Compound & Space group & System & Functional & Remark & e²qQ/h of ¹³⁷Ba [MHz] & Integrated spin magnetization in the atom's Voronoi volume [electrons] \\
\hline
monoclinic hafnium dioxide & #14 & pair made of zirconium on the hafnium site and barium on the hafnium site (ZrHf–BaHf), charge -1, spin 1/2, about C1 symmetry, nucleus: Ba with 8 O at 2.38 to 3.28 Å, part of the defect, 4.43 Å from the atom with the most spin & r2SCAN on HSE06 geometries & this charge is never the stable one & -120 & 0.025 \\